BaSrLi4 (Immm) was studied in PBEsol, where its volume equals 34.4 Å³/atom.
Within PBEsol, hexagonal ordered Fr<sub>3</sub>SI<sub>0.5</sub>Br<sub>0.5</sub> (No. 187) is found to have a volume of 52.1 Å³/atom.
rhombohedral LiBeP (No. 166) was studied in PET-OMAD-S (machine-learned potential), where its bulk modulus equals 68 GPa.
cubic Ca<sub>3</sub>Cd (No. 221) was studied in HISS, where its lowest optical phonon at the zone centre (negative if imaginary) equals 65.90 cm⁻¹.
Within PET-OMat-S (machine-learned potential), tetragonal Ti<sub>4</sub>NiZn (No. 123) is found to have a lowest optical phonon at the zone centre (negative if imaginary) of 118.7 cm⁻¹.
orthorhombic CdSn<sub>2</sub>O<sub>5</sub> (No. 63) was studied in PBEsol (remark: doubtful), where its hole mass (harmonic mean over directions) equals 1.259 m_e.
tetragonal RhPt<sub>2</sub>Mg<sub>3</sub> (No. 123) was studied in MACE-MPA-0 (machine-learned potential), where its lowest optical phonon at the zone centre (negative if imaginary) equals 80.67 cm⁻¹.
Within r²SCAN, hexagonal BaPdIn (No. 187) is found to have a lattice constant a of 4.706 Å, a lattice constant c of 4.758 Å, a density of 6.523 g/cm³ and a mean distance to the nearest neighbour of 3.015 Å.
Within HSE06, tetragonal Ti<sub>3</sub>TaIn<sub>2</sub> (No. 123) (pressure: 7.5 GPa) is found to have a volume of 17.5 Å³/atom.
monoclinic Nb<sub>6</sub>Al<sub>2</sub>InC<sub>3</sub> (No. 8) was studied in r2SCAN+SOC (remark: doubtful: it includes the strain energy of another functional's geometry), where its energy of formation equals -0.59 eV/atom.
Within PBEsol, tetragonal BaCu<sub>2</sub>P<sub>2</sub> (No. 139) is found to have a density of states within about 0.2 eV of the Fermi level of 0.487 states/eV per atom, a shear modulus (Hill average) of 40.38 GPa, a Young's modulus (Hill average) of 102.8 GPa, an elastic constant C11 of 160.3 GPa, an elastic constant C12 of 27.71 GPa and an elastic constant C13 of 60.41 GPa.
B4 MgSe (-2.4% (10-10) biaxial strain) was studied in r²SCAN, where its lattice constant c equals 6.642 Å, its density equals 3.354 g/cm³, its mean distance to the nearest neighbour equals 2.550 Å, its shortest distance from Se to its first shell of neighbours equals 2.550 Å, its longest distance from Se to its first shell of neighbours equals 2.563 Å and its strain normal to the (10-10) plane equals 2.484 %. In experiments on unstrained MgSe (cubic), the density is 4.2 g/cm³. In experiments on unstrained MgSe (hexagonal, P63mc), a = 4.145, c = 6.723 Å.
trigonal Na<sub>2</sub>CdSe<sub>2</sub> (No. 156) was studied in BLYP, where its mean electron mass equals 0.11 m_e.
NbIrSn (F-43m) was studied in r²SCAN, where its lowest optical phonon at the zone centre (negative if imaginary) equals 189.4 cm⁻¹, its mean lattice thermal conductivity at 300 K equals 20.80 W/(m K) and its mean lattice thermal conductivity at 300 K with a single isotope of each element equals 21.35 W/(m K).
wurtzite BeSe was studied in PBEsol, where its mean lattice thermal conductivity at 300 K equals 88.53 W/(m K), its lattice thermal conductivity across the c axis at 300 K equals 89.75 W/(m K), its lattice thermal conductivity along the c axis at 300 K equals 86.09 W/(m K) and its mean lattice thermal conductivity at 300 K with a single isotope of each element equals 206.9 W/(m K).
tetragonal CaMgPd<sub>2</sub>Zn (No. 119) was studied in PBEsol, where its lowest optical phonon at the zone centre (negative if imaginary) equals 97.31 cm⁻¹, its resistivity from phonons at 300 K (in the basal plane) equals 8.575 μΩ cm, its resistivity from phonons at 300 K (along c) equals 7.492 μΩ cm, its electron-phonon coupling constant λ equals 0.198 and its electrons' mean free path at 300 K equals 18.46 nm.